Simulation summary

Crystal, Symmetry, Functional, Result
Ba2Au3GaAl4, "P-4m2, #115", r²SCAN, width of the hyperbolic region 0.00 eV; average interband ε₂ between 800 and 2500 nm 33
C12H14N4O6Zn, "P-1, #2", r2SCAN with spin–orbit coupling, r2SCAN band gap with spin-orbit coupling 2.68 eV
C13H18F3NO4, "P21, #4", r2SCAN+rVV10, DOS effective mass md* of the conduction band 14 m₀; effective conduction band density of states (300 K) 1.3e+21 per cm³; spacing of the two lowest CBs 0.00 eV; valence-band hole effective mass 14 m₀; valence-band density-of-states effective mass 14 m₀; effective DOS Nv (T = 300 K) 1.3e+21 per cm³
SrAgGaGe2, "I-4m2, #119", r²SCAN, Vzz(Sr) 1.50 ×10²¹ V/m²; asymmetry parameter of the electric field gradient at Sr 0.00; Sr NQCC (absolute value) 11.1 MHz; highest NQR transition frequency for Sr 1.85 MHz; Vzz(Ag) -3.92 ×10²¹ V/m²; asymmetry parameter of the electric field gradient at Ag 0.00